DFT results

According to HSEsol, the (101) Pd4AuCu surface (P4/mmm) (film 10.7 angstroms in thickness) has a calculated band gap Eg of 0.00 eV.
According to SCAN+rVV10, a sheet of Sn2S3Se (P-1) (1 layer) has a calculated minimum vertical band gap of 1.661 eV.
At the GAM level, tellurium-site bromine (BrTe) in MgPd7Te2 (Fmmm) (1 of 6 replaced) shows a DOS within ~0.4 eV of EF of 0.486 states/eV per atom.
According to hybrid DFT (HSE06), the (110) surface of Co2CuAl3 (P4/mmm) (6.0 Å film) has a calculated band gap Eg of 0.00 eV.
At the r2SCAN+SOC level, Lu5Sn3O (Fmmm) shows a DOS within ~0.4 eV of EF of 0.541 states/eV per atom.
At the DFT (LDA) level, the (101) Li6S2Se surface (I4/mmm) (film 4.0 angstroms in thickness) shows an ionization potential (IP) of 5.10 eV.
At the DFT (LDA) level, the (11-20) ordered Cd0.8Zn0.2S0.8Se0.2 surface (R3m) (film 8.2 angstroms in thickness) shows a CBM depth below vacuum of 4.47 eV.
According to r2SCAN+D3(BJ), NiI3 (R-3) has a formation energy from the elements of -0.44 eV per atom.
According to HSEsol+SOC, the (100) In2BiO5 surface (C2/c) (film 10.3 angstroms in thickness) (remark: doubtful: the cells may differ in a second way, such as a distortion that only some of them made, so their differences needn't come from the stated change) has a calculated band gap Eg of 0.00 eV.
According to hybrid DFT (HSE06), the (11-20) La3GeS2 surface (P-3m1) (film 6.4 angstroms in thickness) has a WF of 2.96 eV.
According to hybrid DFT (HSE06), the (010) AgSbTe2 surface (C2/m) (film 4.3 angstroms in thickness) has a calculated minimum vertical band gap of 1.364 eV.
According to DFT (PBEsol), copper-site gallium (GaCu) in Rb2CuCl2Br2 (P2_1/c) (1 of 4 replaced) has a cell length a of 8.886 Å, a lattice constant b of 7.074 Å, a c-axis lattice parameter of 7.075 Å, a ⟨d⟩ from the doped site to its 6 NNs of 2.439 Å and a change in cell volume per atom of 2.888 %.
According to DFT (r2SCAN), Zr3NbC2N2 (P-6m2) has a cell volume per atom of 12.1 A^3/atom.
According to DFT (r2SCAN), the (110) CrNi5Zn4 surface (P4/mmm) (film 3.6 angstroms in thickness) has a DOS within ~0.2 eV of EF of 0.867 states/eV per atom.
At the HISS level, the (010) BiGaO3 surface (Pmc2_1) (film 17.6 angstroms in thickness) shows a calculated minimum vertical band gap of 3.359 eV.
According to DFT (PBEsol), Pd5Sn2 (Ibam) (remark: without LO-TO splitting) has a top zone-centre optical mode of 229 cm^-1.
At the HSE06+D3(BJ) level, a neutral sulfur-site vacancy (VS) in ZrSHCl (R3m) (28 atoms/cell) shows a calculated width of the largest electronic gap close to EF of 1.647 eV and a calculated HOMO-LUMO energy gap ΔEHL of 0.995 eV.
According to vdW-DF3-opt1, HfPtSi (P2_1/m) has a DOS within ~0.4 eV of EF of 0.287 states/eV per atom.
According to PET-OMat-S (machine-learned potential), LaIrIn2 (Cmcm) has a cell volume per atom of 23.8 A^3/atom.
According to hybrid DFT (HSE06), Cd substituting for Mg in MgAl2O4 (I41/amd) (1 in 4) has a cell length a of 5.766 Å, a c-axis lattice parameter of 8.169 Å, a ⟨d⟩ from the doped site to its 4 NNs of 2.078 Å and a change in cell volume per atom of 3.018 %.
At the DFT (r2SCAN) level, a neutral Ag vacancy (site 4 of 5) in NiAg5Cu6Sn4 (Pm) (32-atom cell, from the pure elements) (remark: doubtful: it includes the strain energy of another functional's geometry) shows a formation energy of 0.04 eV.
At the hybrid DFT (HSE06) level, the (010) Sc2CoSi2 surface (C2/m) (film 5.9 angstroms in thickness) (remark: doubtful: it includes the strain energy of another functional's geometry) shows a γ_surf of 2.16 J/m2.
According to DFT (r2SCAN), CaCu2GeSe4 (I-42m) has a formation energy from the elements of -0.73 eV per atom.
At the revTPSS level, ZnAs4 (P2_1/c) shows a DOS within ~0.4 eV of EF of 0.119 states/eV per atom.
At the SCAN+rVV10 level, MnCrIr6 (P-6m2) shows a formation energy from the elements of -0.25 eV per atom.
At the MACE-MPA-0 (machine-learned potential) level, carbon-site arsenic (AsC) (5-fold site) in rhombohedral Al4C3 (1 of 27 replaced) shows a substitutional energy of 1.77 eV.
At the SOGGA level, the (100) MgAc2O4 surface (I4/mmm) (film 3.9 angstroms in thickness) shows a CBM depth below vacuum of 1.52 eV.
At the r2SCAN+D3(BJ)-ATM level, the (010) Pd6Cu5Ge surface (Cmmm) (film 18.9 angstroms in thickness) (remark: doubtful: it includes the strain energy of another functional's geometry) shows a γ_surf of 1.86 J/m2.
According to r2SCAN+rVV10, the (110) Co2NiGa3 surface (P4/mmm) (film 7.9 angstroms in thickness) has a magnetic moment per atom of 0.28 Bohr magnetons per atom.
At the hybrid DFT (HSE06) level, the (11-20) surface of SrRuOsO6 (P312) (10.5 Å film) (remark: doubtful) shows a CBM depth below vacuum of 4.03 eV.
At the PET-OMat-S+D3(BJ) (machine-learned potential) level, Hg6Te5Se (Pm) shows a formation energy from the elements of -0.09 eV per atom.
At the DFT (r2SCAN) level, the (110) Ru2CoCuAl2 surface (P4/mmm) (film 6.1 angstroms in thickness) (remark: doubtful: it includes the strain energy of another functional's geometry) shows a γ_surf of 2.18 J/m2.